Simulation summary

interstitial carbon near the 4H-SiC(11$\bar{2}$0)/SiO$_{2}$ interface, 0.9 Å into the 4H-SiC from interface 1, bonded to 1 C + 2 Si at charge +2, bonded to 1 C + 3 Si at charge -2; r2SCAN meta-GGA (remark: one site in one model; a lower state of another sort isn't counted; the defect moves or rebonds away from this site; the same calculation in HSE06 missed its lab check); (+1/0) charge transition level above the VBM of 4H-SiC: 0.67 eV